K3P (space group P63/mmc) by PBE+D3 (remark: doubtful: it includes the strain energy of another functional's geometry) => ΔE_f -0.25 eV per atom
HfTiN2 (space group P4/mmm, tetragonal) by PET-MAD-S 1.6 (machine-learned potential) => ΔE_f -1.93 eV per atom
AlNbTe4 (space group P2/m, monoclinic), free-standing 2D crystal, 1 layer by PET-OMat-S (machine-learned potential) (remark: doubtful: it includes the strain energy of another functional's geometry) => ΔE_f -0.30 eV per atom
CuNi3I8 (space group C2/m, monoclinic) by DFT (LDA) (remark: doubtful: it includes the strain energy of another functional's geometry) => ΔE_f -0.42 eV per atom